monoclinic C4H3N3 (Pc, #7) was studied in r²SCAN+D4, where its heat of formation equals 0.04 eV per atom.

Within r²SCAN+D3(BJ)-ATM, tetragonal Zr6WPd (I4/mmm, #139) is found to have a heat of formation of -0.09 eV per atom.

monoclinic Ti5Ir (C2/m, #12) was studied in r²SCAN+D3(BJ)-ATM, where its heat of formation equals -0.38 eV per atom.

tetragonal UCo5Si3 (P4/mmm, #123) was studied in rev-vdW-DF2 (remark: doubtful: it includes the strain energy of another functional's geometry), where its heat of formation equals -0.43 eV per atom.

rhombohedral YIn3Ge4O14 (R-3m, #166) was studied in HSE06, where its heat of formation equals -1.98 eV per atom.

Within HSE06, Ru2CoNi2Al3 (R3m) (remark: doubtful: it includes the strain energy of another functional's geometry) is found to have a heat of formation of -0.63 eV per atom.

orthorhombic LaAuZn2Si (Imm2, #44) was studied in vdW-DF-cx (remark: doubtful: it includes the strain energy of another functional's geometry), where its heat of formation equals -0.55 eV per atom.

Experimentally, TiO (Fm-3m) has a formation enthalpy of -519.7 kJ/mol, or -2.693 eV/atom (cubic, 298 K). B1 titanium monoxide was studied in mBEEF, where its heat of formation equals -2.38 eV per atom.

monoclinic CeP5 (P21/m, #11) was studied in PBEsol+D4 (remark: doubtful: it includes the strain energy of another functional's geometry), where its heat of formation equals -0.57 eV per atom.

Within MACE-MPA-0 (machine-learned potential), Rh3Te4 (R-3m) (remark: doubtful: it includes the strain energy of another functional's geometry) is found to have a heat of formation of -0.28 eV per atom.

Within LDA, Pd3TeSSe4 (P3m1) is found to have a heat of formation of -0.35 eV per atom.

Within HSE06, rhombohedral ordered MgIn1.5Ga0.5O4 (R-3m, #166) (remark: doubtful: it includes the strain energy of another functional's geometry) is found to have a heat of formation of -2.02 eV per atom.